First-principles data

formula, system, theory, remark, energy of substitution [eV]
Cu3Au-type TiIr3, "substitutional Sc impurity at the Ti site (Sc_Ti), on 1 of 8 sublattice sites", TM, doubtful: it includes the strain energy of another functional's geometry, 0.64